First-principles data

compound	system	theory	remark	result
monoclinic zirconium dioxide	Cd_Zr, charge state 0	r2SCAN	such values missed their lab check, which had only other elements	initial-state ΔBE(Zr 3d) vs. defect-free crystal (single atom at r = 5.4 Å from defect center) 0.21 eV
bixbyite yttria	Na_i, lowest-energy structure on the migration pathway	HSE06	a rival form or path lies close; not checked against measurements	relaxation volume (charge state +1, electron reservoir at the VBM) 6.8 Å³; V_rel (q = +1, EF = CBM) 11.4 Å³
normal Si-Si bond with added sulfur near the Si(001)/SiO2 interface in model 2	z = 1.9 Å into Si, with z = 0 at interface 1	HSE06	one site in one model; shallow levels aren't counted; the passivant doesn't stay bonded at the defect; the defect moves or rebonds away from this site	stable charge state throughout the Si band gap 0.00 e
Zn(C2H5)_ads + RhCl(CO)2_ads → Zn(C2H5)Cl_ads + Rh(CO)2_ads over Rh(111)	-	rev-vdW-DF2	this method missed its lab check; no saddle was found on the path; a reactant or product has no intact minimum	activation energy along the proposed path, from separately adsorbed reactants 0.15 eV
W(110)/a-HfO2/W(110) stack with 6.2 additional O atoms per nm²	int. 2	r2SCAN	one small model of the interface; the same calculation in HSE06 failed its lab check on electron barriers	barrier for holes between the metal Fermi level and the oxide valence band edge 3.45 eV
a-InZnO (In:Zn = 1:1)	Zn atom (bonded to 5 O; 3.85 Å from the defect) at an O vacancy holding one H (charge +1; as H on metal; the missing O was bonded to 1 In and 3 Zn; nearest metals Zn at 1.9 Å, In at 1.9 Å, Zn at 2.1 Å, Zn at 2.6 Å and Zn at 3.3 Å)	r2SCAN	not checked against measurements; a learned potential made the glass; without the cell's charged background, about 0.2 eV higher per unit of positive charge; with the core hole its sign may differ	initial-state contribution to the Zn 1s binding energy shift from the average over Zn atoms in the defect-free film -0.29 eV; initial-state Zn 1s core-level binding energy shift relative to the same atom in the defect-free structure 0.09 eV
gas-phase ion-pair formation e⁻ + Si(OMe)3(OiPr) → Si(OMe)3⁻ + OiPr⁺ (rearranged) + e⁻	-	ωB97M-V//ωB97X-D3(BJ)	not checked against measurements	minimum energy thermochemically required for the reaction at 0 K 9.49 eV
dissociation of adsorbed CH2NH into adsorbed CH2N and H on the Al/Rh-terminated RhAl(110) surface	-	optB88-vdW//rev-vdW-DF2	not checked against measurements	reaction energy E_rxn, non-interacting separate adsorbates -0.32 eV
amorphous indium gallium zinc oxide with an atomic ratio of In:Ga:Zn = 1:1:2	O atom (bonded to 1 In and 3 Zn; 3.22 Å from the defect) at an O vacancy holding one H (charge +1; as H on metal; the missing O was bonded to 1 Ga and 2 Zn; nearest metals Zn at 1.7 Å, Zn at 1.8 Å, Ga at 2.6 Å, Zn at 3.1 Å and Ga at 3.2 Å)	HSE06 on r2SCAN geometries	such values missed their lab check; a learned potential made the glass	electric quadrupole coupling constant C_Q of the O-17 nucleus -3.09 MHz
Si(100)-p(2×2) (clean, buckled dimers)	C atom (in C2H6B; bonded to 3 H and B; one of 2 alike) of reacted BMe3 (split into C2H6B (on Si) and CH3 (on Si)), θ = 0.85 nm⁻²	r2SCAN on r2SCAN+rVV10 geometries	other products may be lower	Bader atomic charge q(C) in the electronic ground state -0.73 e; final-state Bader charge of C, including the core-hole charge -1.42 e; adsorbate Bader electron gain in the core-hole state (overstates charge transfer) 0.34
O atom transfer from adsorbed HCO to the Si-terminated (112) surface of tetragonal MoSi2, leaving CH*	-	rev-vdW-DF2	not checked against measurements; the surface itself rearranges	reaction energy E_rxn, non-interacting separate adsorbates -1.39 eV
second intermediate in the aqueous oxidation of the Ge-Si bond of Ge(GeH3)2(OH)-SiH3 (a cluster model of SiGe) by HO2⁻	3 further explicit waters, etchant at 1 mol/L, multistep oxidation; at this point: with the bond broken and nothing in its place	B3LYP-D4/C-PCM	-	length of the Ge–Si bond to the leaving group 4.627 Å
the reaction Ru(acac)2(CO)2(g) + 1/3 CH3CH(CH3)OH(g) → Ru(s) + Hacac(g) + 1/3 CH3C(CH3)O(g) + 10/3 CH2CO(g) + 1/3 CO2(g)	Hacac: acetylacetone (enol), acac: acetylacetonate	CCSD(T) with measured sublimation enthalpies	-	ΔrH(298 K) 4.62 eV
*BNB → *BN + *B over Mo(321)	-	rev-vdW-DF2	this method missed its lab check; a lower path, on which other bonds change too, may exist	activation energy from the adsorbed reactant 0.51 eV
gaseous HfCpH	name: (cyclopentadienyl)hydridohafnium	CCSD(T)//ωB97X-D3(BJ)	not checked against measurements	first VDE of the corresponding monoanion 0.50 eV
interstitial H in amorphous In2O3	180-atom sample no. 7	HSE06 (relaxed in HSE06)	a learned potential made the glass; the activation energy is too high, to judge by measurements	long-range migration barrier from the lowest-energy site, charge state +1 1.28 eV